First-principles data

r²SCAN run on NbB2 (niobium diboride) (Pmmn) finished: DOS near E_F (about ±0.2 eV) = 0.552 states/eV per atom, polarization-averaged intraband plasma energy = 4.339 eV, directionally averaged resistivity–mean free path product = 10.80 10⁻¹⁶ Ω m²
r²SCAN+SOC run on Pd2CuSn4 (R-3m), +5.4% shear strain between [0001] and [1-100] finished: DOS near E_F (about ±0.2 eV) = 0.352 states/eV per atom